DFT results

MoF* + H* → Mo* + HF* on Mo(111) by harmonic transition-state theory on r2SCAN+rVV10//rev-vdW-DF2 (remark: the same calculation in rev-vdW-DF2 missed its lab check on barriers; the saddle is only one stage's, and another may be higher; DFT didn't follow the whole path) -> log10 of the forward rate constant in s⁻¹ (200 °C, per site at unit coverages) -10.6, log10 of the forward rate constant in s⁻¹ (300 °C, per site at unit coverages) -6.4, log10 of the forward rate constant in s⁻¹ (400 °C, per site at unit coverages) -3.4, log10 of the backward rate constant in s⁻¹ (300 °C, per site at unit coverages) 11.0
loss of H from cyclo[C(CH(CH3)2)CH2CH2CH(CH3)CH2CH2]* to the surface, giving cyclo[C(CH(CH3)2)CH2CH2CH(CH3)CH2CH]* + H*, on Ru(10-11) by harmonic transition-state theory on optB88-vdW//rev-vdW-DF2 (remark: the same calculation in rev-vdW-DF2 missed its lab check on barriers) -> log10 of the forward rate constant in s⁻¹ (200 °C) 13.0, log10 of the forward rate constant in s⁻¹ (300 °C) 13.1, log10 of the forward rate constant in s⁻¹ (400 °C) 13.1, log10 of the backward rate constant in s⁻¹ (300 °C, per site at unit coverages) 6.0
elementary step CHCHCHCHCCHC* + * → CHCHCCHC* + C2H2* on Rh(111) by harmonic transition-state theory on rev-vdW-DF2 (remark: this method missed its lab check on barriers) -> log10 of the forward rate constant in s⁻¹ (200 °C) 1.3, log10 of the forward rate constant in s⁻¹ (300 °C) 3.4, log10 of the forward rate constant in s⁻¹ (400 °C) 4.9, log10 of the backward rate constant in s⁻¹ (300 °C, per site at unit coverages) 5.0
TaN(10-11) surface reaction Ta(CH3)(NH2)Cl2* → Ta(CH3)(NH)Cl2* + H* (ε phase, N-terminated slab) by harmonic transition-state theory on RPBE//rev-vdW-DF2 -> log10 of the forward rate constant in s⁻¹ (200 °C) 3.1, log10 of the forward rate constant in s⁻¹ (300 °C) 4.8, log10 of the forward rate constant in s⁻¹ (400 °C) 6.0, log10 of the backward rate constant in s⁻¹ (300 °C, per site at unit coverages) -9.1
the reaction cyclo[C(CH3)(O)CHCHCHCH]* → (MeCp)* + O* on Ir(111) by harmonic transition-state theory on rev-vdW-DF2 (remark: this method missed its lab check on barriers) -> log10 of the forward rate constant in s⁻¹ (200 °C) 3.8, log10 of the forward rate constant in s⁻¹ (300 °C) 5.5, log10 of the forward rate constant in s⁻¹ (400 °C) 6.6, log10 of the backward rate constant in s⁻¹ (300 °C, per site at unit coverages) 1.5
HF_ads → F_ads + H_ads on CoAl(110), Al/Co-terminated by harmonic transition-state theory on rev-vdW-DF2 (remark: this method missed its lab check on barriers) -> log10 of the forward rate constant in s⁻¹ (200 °C) 11.6, log10 of the forward rate constant in s⁻¹ (300 °C) 11.6, log10 of the forward rate constant in s⁻¹ (400 °C) 11.6, log10 of the backward rate constant in s⁻¹ (300 °C, per site at unit coverages) 0.5, log10 of the reaction probability per collision from the gas (300 °C) -0.4
MoCl5* + H* → MoCl4* + HCl* on the Si-terminated (10-11) surface of hexagonal MoSi2 by harmonic transition-state theory on rev-vdW-DF2 (remark: this method missed its lab check on barriers; the surface itself rearranges; the saddle is only one stage's, and another may be higher; DFT didn't follow the whole path) -> log10 of the forward rate constant in s⁻¹ (200 °C, per site at unit coverages) -1.5, log10 of the forward rate constant in s⁻¹ (300 °C, per site at unit coverages) 1.3, log10 of the forward rate constant in s⁻¹ (400 °C, per site at unit coverages) 3.3, log10 of the backward rate constant in s⁻¹ (300 °C, per site at unit coverages) 6.7
the reaction CH2NCH* → CHNCH* + H* on Si-terminated CoSi2(111) by harmonic transition-state theory on r2SCAN+rVV10//rev-vdW-DF2 (remark: the same calculation in rev-vdW-DF2 missed its lab check on barriers) -> log10 of the forward rate constant in s⁻¹ (200 °C) 9.2, log10 of the forward rate constant in s⁻¹ (300 °C) 9.9, log10 of the forward rate constant in s⁻¹ (400 °C) 10.4, log10 of the backward rate constant in s⁻¹ (300 °C, per site at unit coverages) 9.4